First-principles data

| Formula | Symmetry | Case | Theory | Electron affinity (EA) [eV] |
|---|---|---|---|---|
| Cd1 Se3 Te1 Zn3 | P3m1 | (11-20) surface, 4.1 Å thick layer | r2SCAN | 3.13 |